formula, space group, system, theory, result
TaNb3AsP3, Pmm2, -, GGA-PBEsol, distance from tantalum to the furthest atom in its first coordination sphere 2.539 Å
NiPdGe, P4/nmm, on the lattice of IrPdGe, WC, DOS within ~0.2 eV of E_F 0.232 states/eV per atom
TiWO₅, Amm2, +3% uniaxial strain along [001], PET-OMat-S (machine-learned potential), V/N 13.7 Å3/atom
SnHfSiO₆, P2, -1.5% uniaxial strain along [010], HSE06@PBE, calculated VBM–CBM gap 5.38 eV
Nb2AsP, Cm, -1.6% uniaxial strain along [100], PET-OMAD-S (machine-learned potential), V/N 16.3 Å3/atom
ordered In₀.₇₅Ga₀.₂₅Te, I422, -, PET-MAD-S 1.6 (machine-learned potential), lowest zone-center optical phonon frequency (negative if imaginary) -52.99 cm⁻¹
ordered W₀.₅Mo₁.₅N, C2/m, -, r²SCAN, lattice parameter a 9.196 Å; cell length b 4.239 Å; unit cell dimension c 8.403 Å; ρ 11.39 g cm⁻³; average nearest-neighbor distance 2.116 Å; lattice parameter β (conventional cell) 117.2 °
rock salt indium nitride, -, -, revPBE, DOS within ~0.2 eV of E_F 0.015 states/eV per atom